Simulation summary

NaLiAl2Se4 in C2221, neutral F interstitial, 32-atom cell, from the pure elements
functional: DFT (LDA)
remark: doubtful: it includes the strain energy of another functional's geometry
ΔE_f: -2.89 eV

tetragonal strontium tungstate, neutral tungsten vacancy (V_{W}), 24-atom simulation cell, with respect to the elemental phases
functional: DFT-PBE
remark: doubtful: it includes the strain energy of another functional's geometry
ΔE_f: 17.09 eV

B20 RhSi in P213, neutral Si vacancy, 32-atom cell, Si-rich
functional: PET-OMat-S (machine-learned potential)
ΔE_f: 1.28 eV

SbI3 (antimony triiodide) in P-31m, No. 162, neutral iodine vacancy (V_{I}), in the iodine-rich limit, using a cell of 24 atoms
functional: SevenNet-0+D3(BJ) (machine-learned potential)
ΔE_f: 1.42 eV

PbSnSe2 in P1, No. 1, neutral selenium-on-lead antisite (Se_{Pb}) (site 3 of 3), 24-atom simulation cell, with respect to the elemental phases
functional: DFT-PBEsol
ΔE_f: 2.10 eV

ZnAg3 in Cmmm, No. 65, neutral zinc-on-silver antisite (Zn_{Ag}) (next to 10 Ag and 2 Zn), in the zinc-rich limit, using a cell of 32 atoms
functional: DFT-PBE
ΔE_f: -0.10 eV

Ti3InN4 in Pm-3m, No. 221, neutral nitrogen vacancy (V_{N}) (next to 2 In and 4 Ti), 32-atom simulation cell, with respect to the elemental phases
functional: PET-MAD-S 1.6 (machine-learned potential)
ΔE_f: 1.44 eV

GeTi3O8 in C2/m, No. 12, neutral oxygen vacancy (V_{O}) (site 1 of 3), 48-atom simulation cell, with respect to the elemental phases
functional: DFT-PBEsol
ΔE_f: 3.94 eV

IrCo in R-3m, No. 166, neutral cobalt-on-iridium antisite (Co_{Ir}), Ir-rich limit, 32-atom supercell under -1.5% (0001) biaxial strain ({111} of the parent cubic lattice)
functional: MACE-MPA-0 (machine-learned potential)
remark: not the ground state
ΔE_f: -0.30 eV

LiMnAs in P4/nmm, neutral Li vacancy, 24-atom cell, from the pure elements
functional: DFT-r2SCAN
remark: doubtful: it includes the strain energy of another functional's geometry
ΔE_f: 1.70 eV

CaCl2-type silica in Pnnm, No. 58, neutral hydrogen interstitial (H_{i}), (100) biaxial strain ε = +0.8%, 24-atom cell, O-rich limit
functional: MACE-MPA-0+D3(BJ) (machine-learned potential)
ΔE_f: 1.64 eV

MoSi2-type Hf2Cu in I4/mmm, No. 139, neutral oxygen interstitial (O_{i}), in the hafnium-rich limit, using a cell of 27 atoms
functional: DFT-r2SCAN
ΔE_f: -4.78 eV